Task: estimate the DFT (r2SCAN) result for orthorhombic NbTi₅ (Amm2).
Answer: resistivity times mean free path along worst axis 23.7 ×10⁻¹⁶ Ω m²

Q: What does DFT (r2SCAN) give for orthorhombic LuS₃Sm (Cmcm)?
A: The electron mass (along a) is 0.38 m_e, the electron mass (along c) is 0.68 m_e and the electron mass (along b) is 0.72 m_e.